First-principles data

Compound & Space group & Functional & Result \\
\hline
CrTlK2I6 & No. 148 & HSE06 & calculated least direct gap 1.81 eV; calculated band gap with spin-orbit coupling 1.68 eV \\
TiLi2Rb2Se4 & No. 132 & r²SCAN+rVV10 & volume 27.7 Å³/atom \\